Computed values

LiIn2PSe2 [Cc]
functional: hybrid DFT (HSE06)
formation energy: -0.74 eV per atom

UIrAl [P-62m]
functional: DFT (r2SCAN)
formation energy: -0.80 eV per atom